Calculations on dimagnesium titanate (space group P-3m1) (shear strain of +3% between the [1-100] and [0001] directions) with PBEsol yield an energy relative to the unstrained cell of 1.275 meV/atom and a shear stress of 1.222 GPa.